When hexagonal NbAs (niobium arsenide) [P$\bar{6}$m2, No. 187] is calculated with r2SCAN, the bare intraband plasma frequency ħω_p is 1.97 eV, the minimum unscreened plasma energy over polarizations is 1.70 eV, the energy of the lowest plasmon mode is 20.51 eV, the percentage of solar radiation absorbed by an opaque slab is 49 %, the luminous transmittance T$_{lum}$ for a 10 nm thin film is 22 % and the width of the energy range where the principal components of Re ε differ in sign is 0.00 eV.